Calculated properties

According to PBEsol on HSE06 geometries, a nearest-neighbor C_{Si}–Mg_{Si} pair in 4H-carborundum (4H polytype, charge 0, spin 1, on the hexagonal site of Si and the quasi-cubic site of Si, about C1 symmetry, nucleus: C with 3 Si at 1.82 to 1.83 Å and 1 Mg at 2.09 Å, 3.12 Å from the atom with the most spin) (remark: the ground state is unsure) has a carbon-13 contact hyperfine coupling of 5.83 MHz, a dipolar ¹³C hyperfine coupling constant T (A∥ = a_iso + 2T) of 8.04 MHz and a Voronoi spin population of the atom of 0.170 electrons.
At the r²SCAN on HSE06 geometries level, a nearest-neighbor Mg_{C}–Si_{C} pair in diamond (carbon) (charge +1, spin 1/2, about Cs symmetry, nucleus: C with 3 C at 1.47 to 1.62 Å and 1 Mg at 1.85 Å, with the most spin) (remark: probably depends on the cell's size; in a test radical the isotropic part was over 25% off the all-electron value) shows a carbon-13 contact hyperfine coupling of 46.1 MHz and a dipolar ¹³C hyperfine coupling constant T (A∥ = a_iso + 2T) of 24.8 MHz.
According to PBEsol on HSE06 geometries, a nearest-neighbor Al_{B}–C_{B} pair in h-boron nitride in P6₃/mmc (at the measured lattice, charge 0, spin 1/2, about C1 symmetry, nucleus: C with 3 N at 1.37 to 1.43 Å, part of the defect and with the most spin) has a carbon-13 contact hyperfine coupling of 86.3 MHz, a dipolar ¹³C hyperfine coupling constant T (A∥ = a_iso + 2T) of 52.4 MHz and a Voronoi spin population of the atom of 0.435 electrons.
At the PBEsol on HSE06 geometries level, a nearest-neighbor C_{O}–N_{O} pair in monoclinic zirconium(IV) oxide in P2₁/c (charge 0, spin 1/2, on the O site with 4 Zr at a mean 2.21 Å and the O site with 3 Zr at a mean 2.09 Å, about C1 symmetry, nucleus: C with 1 N at 1.41 Å and 4 Zr at 2.13 to 2.46 Å, part of the defect, 1.41 Å from the atom with the most spin) (remark: this charge is never the stable one) shows a carbon-13 contact hyperfine coupling of 4.06 MHz, a dipolar ¹³C hyperfine coupling constant T (A∥ = a_iso + 2T) of 27.2 MHz and a Voronoi spin population of the atom of 0.328 electrons.
According to hybrid DFT (HSE06), a nearest-neighbor C_{O}–Cl_{O} pair in α-aluminum(III) oxide in R3̄c (charge 0, spin 1/2, about C1 symmetry, nucleus: C with 4 Al at 1.90 to 1.97 Å, part of the defect and with the most spin) has a carbon-13 contact hyperfine coupling of 39.5 MHz, a dipolar ¹³C hyperfine coupling constant T (A∥ = a_iso + 2T) of 65.2 MHz, a Voronoi spin population of the atom of 0.731 electrons, an atomic s spin population ρ_s (PAW sphere) of 0.018 electrons and a PAW-sphere p spin population of the atom of 0.364 electrons.